First-principles data

We ran rVV10 on Hf2 S5 Ta1 Te1 in No. 156 and found that its bulk modulus B is 38 GPa.